Calculated properties

In2Te3 [P-3m1] by r2SCAN+rVV10 => barycentre of the filled part of the Te 5p band referenced to the Fermi energy -2.13 eV
Y4SnSeS2 [P2/m] by r2SCAN => barycentre of the filled part of the Se 4p band referenced to the Fermi energy -4.69 eV, occupation n_3p per S atom 4.7, barycentre of the filled part of the S 3p band referenced to the Fermi energy -5.30 eV
Ge5SbTe4 [I4/mmm] by r2SCAN+rVV10 => barycentre of the filled part of the Sb 5p band referenced to the Fermi energy -3.06 eV, occupation n_5s per Te atom 1.8, barycentre of the filled part of the Te 5s band referenced to the Fermi energy -11.49 eV, occupation n_5p per Te atom 4.1, barycentre of the filled part of the Te 5p band referenced to the Fermi energy -3.21 eV
Y10Ge3Se7 [C2/m] by r2SCAN => barycentre of the filled part of the Se 4p band referenced to the Fermi energy -4.93 eV
Sr2LaSb2 [P-3m1] by r2SCAN+rVV10 => barycentre of the filled part of the Sb 5p band referenced to the Fermi energy -2.45 eV
HgInBr [P4/nmm] by r2SCAN+rVV10 => barycentre of the filled part of the Br 4p band referenced to the Fermi energy -3.97 eV
Y6C2Te3S [C2/m] by r2SCAN => barycentre of the filled part of the Te 5p band referenced to the Fermi energy -3.73 eV, occupation n_3p per S atom 4.7, barycentre of the filled part of the S 3p band referenced to the Fermi energy -5.28 eV
Ge5SeS4 [C2/m] by r2SCAN => barycentre of the filled part of the S 3p band referenced to the Fermi energy -4.37 eV
RbAm2SbS8 [Cm] by r2SCAN+rVV10 => barycentre of the filled part of the Sb 5s band referenced to the Fermi energy -8.37 eV, occupation n_5p per Sb atom 2.4, occupation n_3p per S atom 4.4, barycentre of the filled part of the S 3p band referenced to the Fermi energy -2.74 eV
Y2MgGeC [P4/mmm] by r2SCAN => barycentre of the filled part of the C 2p band referenced to the Fermi energy -2.24 eV
La6Bi3Sb2Te [C2/m] by r2SCAN+rVV10 => barycentre of the filled part of the Bi 6p band referenced to the Fermi energy -2.09 eV, occupation n_5s per Sb atom 1.5, barycentre of the filled part of the Sb 5s band referenced to the Fermi energy -9.04 eV, occupation n_5p per Sb atom 3.8, barycentre of the filled part of the Sb 5p band referenced to the Fermi energy -2.24 eV, occupation n_5s per Te atom 1.6
La2MgSnC [P4/mmm] by r2SCAN => barycentre of the filled part of the Sn 5p band referenced to the Fermi energy -1.48 eV, occupation n_2p per C atom 3.6, barycentre of the filled part of the C 2p band referenced to the Fermi energy -1.82 eV